Computed values

r²SCAN run on Ca3PtAg2 [Cmmm] finished: elastic constant C44 = 25.0 GPa, elastic constant C55 = 25.3 GPa, elastic constant C66 = 17.0 GPa